{"formula": "YAl3N4", "sg": "Cm, monoclinic", "case": "Er replacing Y, ordered alloy", "xc": "r2SCAN with HSE06 band edges + a polaron self-interaction correction", "remark": "such peaks were too low in GaN", "emission peak if radiative (electron capture at charge +1) [eV]": 2.27}
{"formula": "YAG (Y3Al5O12)", "sg": "Ia-3d, cubic", "case": "Be replacing Al, Wyckoff 24d, CN = 4 (O), d_avg = 1.77 Å", "xc": "r2SCAN with HSE06 band edges + a polaron self-interaction correction", "remark": "such peaks were too low in GaN; this method missed its lab check on levels", "emission peak if radiative (electron capture at charge 0) [eV]": 3.24}
{"formula": "ZnSe", "case": "Pd replacing Zn", "xc": "r2SCAN with HSE06 band edges", "remark": "such peaks were too low in GaN", "emission peak if radiative (hole capture at charge -1) [eV]": 1.21}
{"formula": "zinc-blende BP", "sg": "F-43m, cubic", "case": "Bi replacing B", "xc": "r2SCAN with HSE06 band edges", "remark": "an unsure finite-size correction; such peaks were too low in GaN", "emission peak if radiative (electron capture at charge +2) [eV]": 1.12}